compound & space group & functional & remark & bulk over shear modulus & longitudinal sound speed [km/s] & transverse sound speed [km/s] & mean sound speed [km/s] & Debye temperature [K] & minimum lattice thermal conductivity [W/(m K)] & expt. \\
\hline
Zr$_{4}$Fe$_{4}$Si$_{7}$ & I4/mmm, no. 139 & r²SCAN & metallic, and in good metals electrons carry most of the heat & 1.36 & 7.19 & 4.38 & 4.84 & 593 & 1.5 & - \\
SrGd$_{2}$O$_{4}$ & Pnma, no. 62 & r²SCAN & - & 1.76 & 5.07 & 2.88 & 3.20 & 385 & 0.98 & - \\
Ag$_{2}$CdGeS$_{4}$ & I$\bar{4}$2m, no. 121 & r²SCAN & - & 3.78 & 4.18 & 1.85 & 2.08 & 218 & 0.54 & - \\
Y$_{3}$Al$_{5}$ & Cmcm, no. 63 & r²SCAN & metallic, and in good metals electrons carry most of the heat & 2.25 & 5.46 & 2.89 & 3.23 & 342 & 0.79 & - \\
AgTe$_{2}$F$_{9}$ & P$\bar{1}$, no. 2 & r²SCAN & - & 2.50 & 2.97 & 1.52 & 1.70 & 206 & 0.55 & - \\
AgBS$_{2}$ & I$\bar{4}$2d, no. 122 & r²SCAN & - & 3.72 & 5.34 & 2.38 & 2.68 & 316 & 0.88 & - \\
LaMgNiAl & Amm2, no. 38 & r²SCAN & metallic, and in good metals electrons carry most of the heat & 1.76 & 4.78 & 2.72 & 3.02 & 329 & 0.76 & - \\
Hg$_{3}$H$_{2}$As$_{2}$O$_{8}$ & C2/c, no. 15 & r2SCAN+rVV10 & - & 2.55 & 3.26 & 1.66 & 1.86 & 233 & 0.65 & - \\
In$_{2}$Sn$_{2}$Bi & I4/mmm, no. 139 & r2SCAN+rVV10 & metallic, and in good metals electrons carry most of the heat & 6.20 & 2.67 & 0.97 & 1.10 & 109 & 0.28 & - \\
La2RhPd3In2 & P3m1 & r²SCAN & metallic, and in good metals electrons carry most of the heat & 2.97 & 3.79 & 1.83 & 2.05 & 219 & 0.53 & - \\
Ti$_{2}$Rh$_{2}$In & P4/mbm, no. 127 & r²SCAN & metallic, and in good metals electrons carry most of the heat & 3.03 & 5.29 & 2.53 & 2.85 & 335 & 0.90 & - \\
Al2O3 & Pna21 & r²SCAN & - & 1.91 & 10.0 & 5.57 & 6.20 & 888 & 2.7 & Al2O3 (R-3c): transverse speed of sound 6360 m/s (ceramic, sample density 3.80 g/cm3); Al2O3 (corundum, R-3c): Debye temperature 1033 K (298 K, from elastic constants); Al2O3 (α-corundum structure, R-3c): longitudinal speed of sound 10.8 km/s (polycrystal, bulk density 3.987 g/cm3) \\
GeSe & Pmmn, no. 59 & r²SCAN & - & 1.33 & 3.16 & 1.94 & 2.14 & 222 & 0.47 & - \\
Tb$_{3}$FeAlS$_{7}$ & P6$_{3}$, no. 173 & r²SCAN & - & 1.98 & 4.64 & 2.55 & 2.84 & 309 & 0.72 & - \\
RbCuPdF$_{5}$ & Pnma, no. 62 & r²SCAN & - & 2.08 & 3.56 & 1.93 & 2.15 & 259 & 0.68 & - \\
ZnCrN$_{2}$ & Pna2$_{1}$, no. 33 & r²SCAN & - & 2.56 & 7.17 & 3.63 & 4.07 & 541 & 1.6 & - \\